Computed values

Crystal; Case; Theory; Remark; Initial-state Ga 1s core-level shift (CLS) from the mean Ga binding energy in the defect-free film [eV]; Initial-state Ga 1s core-level binding energy shift relative to the same atom in the defect-free structure [eV]
amorphous In-Ga oxide (In:Ga = 1:5); "Ga atom (bonded to 4 O; to 5 O without the defect; 3.94 Å from the defect) at an O vacancy (charge 0; the missing O was bonded to 1 In and 2 Ga; nearest metals In at 1.4 Å, Ga at 1.5 Å, Ga at 2.5 Å, In at 3.4 Å and Ga at 3.6 Å)"; DFT (r2SCAN); "not checked against measurements; a learned potential made the glass; with the core hole its sign may differ"; 0.15; 0.14
amorphous In-Ga-Zn oxide (In:Ga:Zn = 1:4:1); "Ga atom (bonded to 4 O; to 5 O without the defect; 3.92 Å from the defect) at interstitial H (charge -1; as a hydroxyl; nearest metals Zn at 2.4 Å, Ga at 2.4 Å, Ga at 2.4 Å, Ga at 2.5 Å and Ga at 2.7 Å)"; DFT (r2SCAN); "not checked against measurements; a learned potential made the glass; metals trap two of the electrons, and in HSE06 such forms are almost never as stable as charge +1; includes a lasting rearrangement of the glass; without the cell's charged background, about 0.2 eV higher per unit of positive charge; with the core hole its sign may differ"; -0.06; 0.38
Ga-Zn-O in the amorphous phase (Ga:Zn at. ratio 1:1); "Ga atom (bonded to 5 O; 3.96 Å from the defect) at an O vacancy (charge 0; the missing O was bonded to 4 Zn; nearest metals Zn at 1.8 Å, Zn at 1.8 Å, Zn at 1.9 Å, Zn at 3.0 Å and Ga at 3.3 Å)"; DFT (r2SCAN); "not checked against measurements; a learned potential made the glass; with the core hole its sign may differ"; 0.24; 0.07
Ga-Zn-O in the amorphous phase (Ga:Zn at. ratio 5:1); "Ga atom (neighbours O at 1.81, 1.83 and 1.83 Å; H at 1.62 Å; nearest metal Ga at 2.93 Å; 1.62 Å from the defect) at an O vacancy holding one H (charge +1; as H on metal; the missing O was bonded to 3 Ga; nearest metals Ga at 1.6 Å, Ga at 1.9 Å, Ga at 2.3 Å, Ga at 3.2 Å and Ga at 3.6 Å)"; DFT (r2SCAN); "not checked against measurements; a learned potential made the glass; includes a lasting rearrangement of the glass; without the cell's charged background, about 0.2 eV higher per unit of positive charge; with the core hole its sign may differ"; 0.29; 0.27
amorphous 5:1:6 indium-gallium-zinc oxide; "Ga atom (bonded to 4 O; 3.84 Å from the defect) at an O vacancy (charge +2; the missing O was bonded to 2 In and 2 Zn; nearest metals Zn at 2.2 Å, In at 2.2 Å, Zn at 2.6 Å, In at 2.6 Å and Ga at 3.3 Å)"; DFT (r2SCAN); "not checked against measurements; a learned potential made the glass; without the cell's charged background, about 0.2 eV higher per unit of positive charge; with the core hole its sign may differ"; 0.20; 0.23
melt-quenched amorphous InGaZnO4 (quench rate 3 K/ps); "Ga atom (bonded to 4 O; 3.40 Å from the defect) at an O vacancy (charge +2; the missing O was bonded to 1 In and 1 Ga; nearest metals In at 2.3 Å, Zn at 2.9 Å, Ga at 3.1 Å, In at 3.2 Å and In at 3.3 Å)"; DFT (r2SCAN); "not checked against measurements; a learned potential made the glass; includes a lasting rearrangement of the glass; without the cell's charged background, about 0.2 eV higher per unit of positive charge; with the core hole its sign may differ"; 0.02; 0.03
amorphous 1:3:2 indium-gallium-zinc oxide; "Ga atom (bonded to 4 O; 3.93 Å from the defect) at an O vacancy holding one H (charge -1; as H on metal; the missing O was bonded to 2 Ga and 1 Zn; nearest metals Ga at 1.5 Å, Ga at 1.6 Å, Zn at 2.0 Å, Ga at 3.5 Å and Zn at 3.5 Å)"; DFT (r2SCAN); "not checked against measurements; a learned potential made the glass; metals trap two of the electrons, and in HSE06 such forms are almost never as stable as charge +1; without the cell's charged background, about 0.2 eV higher per unit of positive charge; with the core hole its sign may differ"; 0.05; -0.06
amorphous In-Ga-Zn oxide (In:Ga:Zn = 2:3:1); "Ga atom (bonded to 4 O; 3.76 Å from the defect) at an O vacancy (charge +2; the missing O was bonded to 1 In, 1 Ga and 1 Zn; nearest metals Zn at 1.7 Å, Ga at 1.9 Å, In at 2.3 Å, Ga at 3.5 Å and Ga at 3.8 Å)"; DFT (r2SCAN); "not checked against measurements; a learned potential made the glass; without the cell's charged background, about 0.2 eV higher per unit of positive charge; with the core hole its sign may differ"; 0.25; 0.12
amorphous In-Ga-Zn oxide (In:Ga:Zn = 3:2:1); "Ga atom (bonded to 5 O; 3.36 Å from the defect) at interstitial H (charge -1; as H on metal; nearest metals In at 1.8 Å, In at 1.9 Å, Ga at 2.9 Å, Ga at 3.0 Å and Ga at 3.1 Å)"; DFT (r2SCAN); "not checked against measurements; a learned potential made the glass; usually not the lowest form at this charge; includes a lasting rearrangement of the glass; without the cell's charged background, about 0.2 eV higher per unit of positive charge; with the core hole its sign may differ"; 0.07; 0.09
amorphous 1:2:1 indium-gallium-zinc oxide; "Ga atom (bonded to 4 O; 2.40 Å from the defect) at an O vacancy holding two H (charge +2; as one H on metal and a hydroxyl; the missing O was bonded to 1 In, 1 Ga and 1 Zn; nearest metals Zn at 1.9 Å, Ga at 2.1 Å, In at 2.9 Å, Ga at 3.3 Å and Ga at 3.3 Å)"; DFT (r2SCAN); "not checked against measurements; a learned potential made the glass; without the cell's charged background, about 0.2 eV higher per unit of positive charge; with the core hole its sign may differ"; 0.27; 0.45
amorphous Ga2O3; "Ga atom (bonded to 4 O; to 5 O without the defect; 2.20 Å from the defect) at an O vacancy (charge +2; the missing O was bonded to 3 Ga; nearest metals Ga at 1.9 Å, Ga at 2.2 Å, Ga at 2.9 Å, Ga at 3.0 Å and Ga at 3.2 Å)"; DFT (r2SCAN); "not checked against measurements; a learned potential made the glass; includes a lasting rearrangement of the glass; without the cell's charged background, about 0.2 eV higher per unit of positive charge; with the core hole its sign may differ"; 0.68; 0.49
Ga-Zn-O in the amorphous phase (Ga:Zn at. ratio 2:1); "Ga atom (bonded to 5 O; 2.60 Å from the defect) at interstitial H (charge +1; as a hydroxyl; nearest metals Ga at 2.3 Å, Ga at 2.4 Å, Ga at 2.6 Å, Zn at 2.6 Å and Zn at 3.0 Å)"; DFT (r2SCAN); "not checked against measurements; a learned potential made the glass; without the cell's charged background, about 0.2 eV higher per unit of positive charge; with the core hole its sign may differ"; 0.26; 0.30
amorphous 4:1:1 indium-gallium-zinc oxide; "Ga atom (bonded to 4 O; 3.44 Å from the defect) at an O vacancy holding one H (charge -1; as H on metal; the missing O was bonded to 4 In; nearest metals In at 1.8 Å, In at 2.1 Å, In at 2.5 Å, In at 2.5 Å and Ga at 3.4 Å)"; DFT (r2SCAN); "not checked against measurements; a learned potential made the glass; it may ionize in a larger cell; metals trap two of the electrons, and in HSE06 such forms are almost never as stable as charge +1; without the cell's charged background, about 0.2 eV higher per unit of positive charge; with the core hole its sign may differ"; -0.25; -0.11
Ga-Zn-O in the amorphous phase (Ga:Zn at. ratio 1:2); "Ga atom (bonded to 4 O; 3.85 Å from the defect) at interstitial H (charge -1; as H on metal; nearest metals Zn at 1.6 Å, Ga at 2.9 Å, Zn at 3.0 Å, Zn at 3.2 Å and Ga at 3.4 Å)"; DFT (r2SCAN); "not checked against measurements; a learned potential made the glass; usually not the lowest form at this charge; without the cell's charged background, about 0.2 eV higher per unit of positive charge; with the core hole its sign may differ"; -0.06; -0.16
In-Ga-O in the amorphous phase (In:Ga at. ratio 2:1); "Ga atom (bonded to 4 O; 3.73 Å from the defect) at an O vacancy (charge 0; the missing O was bonded to 4 In; nearest metals In at 1.8 Å, In at 2.1 Å, In at 2.3 Å, In at 2.7 Å and Ga at 3.7 Å)"; DFT (r2SCAN); "not checked against measurements; a learned potential made the glass; with the core hole its sign may differ"; -0.35; 0.04
amorphous In-Ga oxide (In:Ga = 1:1); "Ga atom (bonded to 4 O; to 5 O without the defect; 3.67 Å from the defect) at an O vacancy holding one H (charge +1; as H on metal; the missing O was bonded to 3 In and 1 Ga; nearest metals In at 2.5 Å, In at 2.5 Å, In at 2.7 Å, Ga at 2.7 Å and In at 3.0 Å)"; DFT (r2SCAN); "not checked against measurements; a learned potential made the glass; includes a lasting rearrangement of the glass; without the cell's charged background, about 0.2 eV higher per unit of positive charge; with the core hole its sign may differ"; -0.04; -0.01
In-Ga-O in the amorphous phase (In:Ga at. ratio 1:2); "Ga atom (bonded to 4 O; 3.68 Å from the defect) at an O vacancy with one H 3.4 Å away (charge +1; as H on metal; the missing O was bonded to 1 In and 3 Ga; the metals nearest to the vacant site are Ga at 1.8 Å, Ga at 2.0 Å, Ga at 2.2 Å, In at 2.7 Å and Ga at 3.3 Å)"; DFT (r2SCAN); "not checked against measurements; a learned potential made the glass; without the cell's charged background, about 0.2 eV higher per unit of positive charge; with the core hole its sign may differ"; 0.20; -0.11
amorphous 1:3:6 indium-gallium-zinc oxide; "Ga atom (neighbours O at 1.82, 1.83 and 1.90 Å; H at 1.70 Å; nearest metal Zn at 3.08 Å; 1.7 Å from the defect) at an O vacancy holding one H (charge +1; as H on metal; the missing O was bonded to 1 Ga and 2 Zn; nearest metals Zn at 1.8 Å, Ga at 1.8 Å, Ga at 2.8 Å, Zn at 2.9 Å and Zn at 3.4 Å)"; DFT (r2SCAN); "not checked against measurements; a learned potential made the glass; without the cell's charged background, about 0.2 eV higher per unit of positive charge; with the core hole its sign may differ"; 0.05; 0.65
amorphous Ga-Zn oxide (Ga:Zn = 1:5); "Ga atom (bonded to 4 O; 3.77 Å from the defect) at interstitial H (charge -1; as H on metal; nearest metals Zn at 1.5 Å, Zn at 2.0 Å, Zn at 2.7 Å, Zn at 2.8 Å and Zn at 3.0 Å)"; DFT (r2SCAN); "not checked against measurements; a learned potential made the glass; usually not the lowest form at this charge; without the cell's charged background, about 0.2 eV higher per unit of positive charge; with the core hole its sign may differ"; 0.16; 0.07
amorphous 3:1:2 indium-gallium-zinc oxide; "Ga atom (bonded to 4 O; 3.41 Å from the defect) at an O vacancy holding two H (charge +2; as one H on metal and a hydroxyl; the missing O was bonded to 1 In and 2 Zn; nearest metals Zn at 1.9 Å, Zn at 2.0 Å, In at 2.1 Å, In at 3.3 Å and Ga at 3.4 Å)"; DFT (r2SCAN); "not checked against measurements; a learned potential made the glass; without the cell's charged background, about 0.2 eV higher per unit of positive charge; with the core hole its sign may differ"; 0.30; 0.02